- polar o-phase (Pca21) Hf₀.₅Zr₀.₅O₂ (101) film with 4 layers of metal ions and vacuum on both sides, polar axis c, Hf and Zr in alternate planes, bare: LDA on r²SCAN+rVV10 geometries (remark: not checked against measurements; it may have no barrier to the lower form; only metastable) ΔE_vac (P+ surface minus P− surface) -0.87 eV